formula & space group & case & functional & remark & result & lab value \\
\hline
HfN$_5$Sc$_4$ & No. 71 & - & GAM & - & calculated VBM–CBM gap 0.00 eV & - \\
(1 1 0) CaN$_2$Si surface & No. 122 & 5.5 Å film & MS1 & - & calculated VBM–CBM gap 2.65 eV & bulk CaN2Si (orthorhombic, Pbca): optical gap = 4.16 eV (approximate value, diffuse reflection spectrum) \\
SnMoS2Se2 & P1 & P substituting for S (site 1 of 4), 1 in 12 & DFT-LDA & doubtful: it includes the strain energy of another functional's geometry & energy of substitution 0.29 eV & - \\
MgO$_8$Rh$_3$Zn$_2$ & No. 166 & neutral vacant oxygen site (next to 3 Rh and 1 Zn), 28-atom cell & GGA-PBEsol & - & D(E) averaged from about 0.4 eV below to about 0.4 eV above E$_F$ 0.453 states/eV per atom & - \\